{"compound": "cristobalite-like GeSe2", "space_group": "I-42d", "system": "interstitial Cr", "method": "r2SCAN+rVV10", "remark": "this charge state isn't settled", "shortest Cr–Se bond length, q = +2 [Å]": 2.51, "shortest Cr–Se bond length, q = +1 [Å]": 2.55, "shortest Cr–Se bond length, q = 0 [Å]": 2.53, "shortest Cr–Se bond length, q = -3 [Å]": 2.40}